Computed values

| Formula | Symmetry | System | Theory | Remark | Mean phonon-defect scattering rate from the force-constant change alone (2 THz) [ns⁻¹] | Mean phonon-defect scattering rate from the force-constant change alone (3 THz) [ns⁻¹] | Mean phonon-defect scattering rate from the force-constant change alone (4 THz) [ns⁻¹] | Mean phonon-defect scattering rate from the force-constant change alone (6 THz) [ns⁻¹] | Mean phonon-defect scattering rate from the force-constant change alone (8 THz) [ns⁻¹] | Mean phonon-defect scattering rate from the force-constant change alone (12 THz) [ns⁻¹] |
|---|---|---|---|---|---|---|---|---|---|---|
| 3C-SiC | F-43m | Sc_Si, 1E20 defects/cc, defect charge -1, free-carrier scattering off | HSE06 (partly with r²SCAN force constants) + T-matrix and Boltzmann transport | the same calculation in r2SCAN missed its lab check on dopants that give free carriers; the defect's scattering is probably a little low; from a small supercell, whose images affect the defect strongly | 0.21 | 1.1 | 4.6 | 76 | 150 | 37 |